formula & system & functional & remark & E$_{seg}$, energy with the dopant at the segregated site minus that with it at the film center [eV per Mg] \\
\hline
free-standing ZrO$_2$ slab (parent phase: polar orthorhombic Pca21, orientation: (100), cation layers: 6) & magnesium substituted for zirconium in the second cation layer, 1 Mg and 1 oxygen vacancy per 51 Å² (1×2) cell, bare surfaces, polar axis along c & LDA on r²SCAN+rVV10 geometries & the same calculation in r2SCAN+rVV10 missed its lab check; the doped film is only metastable with the dopants in the middle; includes a rearrangement of a face with the dopants in the middle & -0.823 \\